Computed values

According to BEEF-vdW, Sr2ZnMoN4 (P21/m) has a net spin moment of 0.00 μB/atom.
According to r2SCAN+rVV10, sodium magnesium phosphate (NaMgPO4) (Pna21) has a net spin moment of 0.00 μB/atom.